HSE06 predicts that monoclinic Be1 F6 Na1 Y1 (space group P2_1/m, #11) has a computed band-gap energy of 9.22 eV. r2SCAN predicts that MnP-type nickel monosilicide(011) (spin polarization neglected) has an E_surf of 1.73 J/m2. r2SCAN predicts that tetragonal Ag8 Rh1(301) (space group I4/mmm, #139) has a workfunction of 4.52 eV. r2SCAN predicts that hexagonal Nb3 S3 Se1 (space group P6_3/m, #176) has an E_form of -1.20 eV/atom. HSE06 predicts that cubic K2Sn2O3 has a computed direct gap E_g^dir of 1.90 eV. r2SCAN gives trigonal Al2 Li1 Tb3 (space group P-3m1, #164) an E_form of -0.33 eV/atom. r2SCAN+rVV10 gives orthorhombic silicon disulfide (space group Ibam, #72) a shear modulus of elasticity of 8 GPa and a tensile modulus of 21 GPa. r2SCAN+rVV10 predicts that rhombohedral In1 S6 Sc3 (space group R3, #146) has a mean atomic volume of 21.3 Å3/atom.